Calculated properties

r2SCAN+rVV10 gives a V_O–2F complex near the a-Al2O3/monolayer WSe2 interface (distance from interface 1 into the amorphous Al2O3: 1.7 Å) (remark: one site in one model; shallow levels aren't counted) a stable charge across the gap of monolayer WSe2 of 0.00 e.